amorphous InGaZnO4 of low density (4.75 g/cm³), O atom (bonded to 2 Ga and 1 Zn; 3.52 Å from the defect) at an O vacancy (charge +2; the missing O was bonded to 1 In, 1 Ga and 1 Zn; nearest metals Zn at 1.9 Å, In at 2.2 Å, Ga at 2.5 Å, Ga at 3.2 Å and Ga at 3.3 Å) / LAK on r²SCAN geometries (remark: such values missed their lab check; a learned potential made the glass) / ¹⁷O C_Q: -4.68 MHz